Crystal, Space group, Method, Result
Mn3GeO6, No. 146, r2SCAN+U, elastic constant (C11) 326 GPa; elastic constant (C12) 147 GPa; elastic constant (C13) 112 GPa; elastic constant (C33) 257 GPa; elastic constant (C44) 54.2 GPa; elastic constant (C14) 11.7 GPa
Nb2TeS3, Pm, r2SCAN+rVV10, bulk modulus 42 GPa